Computed values

- YSbSe in Imm2, spin polarisation off: r2SCAN+rVV10 density 6.36 g/cm³, cohesive energy 4.82 eV/atom, states at Fermi level 0.038 per eV per atom
- Y$_3$MgNi$_2$Ag in Pmmn: r2SCAN density 5.61 g/cm³, energy above competing phases 45 meV/atom, cohesive energy 4.04 eV/atom, states at Fermi level 0.69 per eV per atom